DFT results

cubic YSn3, Sn_i⁰ center, cell size N_atoms = 32
functional: DFT (r2SCAN)
largest host-atom relaxation distance: 0.539 Å

Pt2In3Ga [P-4m2, no. 115], Ga_i⁰ center, cell size N_atoms = 24
functional: DFT (PBE)
largest host-atom relaxation distance: 0.213 Å

CdHgTe2 [P-4m2, no. 115], Hg_i⁰ center, cell size N_atoms = 32
functional: DFT (PBEsol)
largest host-atom relaxation distance: 0.182 Å

PbSi3C4 [Pmm2, no. 25], Cu_i⁰ center, cell size N_atoms = 32
functional: DFT (PBEsol)
largest host-atom relaxation distance: 0.345 Å

In5AlN6 [P3m1], neutral Li interstitial, 36-atom cell
functional: DFT (PBE)
largest host-atom relaxation distance: 1.230 Å

ScGe2NbO8 [I-4], neutral O vacancy (site 2 of 2), 24-atom cell
functional: DFT (PBEsol)
largest host-atom relaxation distance: 0.414 Å

hexagonal tantalum heminitride [P-31m, no. 162], O_i⁰ center, cell size N_atoms = 27
functional: DFT (PBE)
largest host-atom relaxation distance: 0.077 Å

Al3NP2 [C222, no. 21], P_i⁰ center, cell size N_atoms = 24
functional: DFT (PBEsol)
largest host-atom relaxation distance: 2.205 Å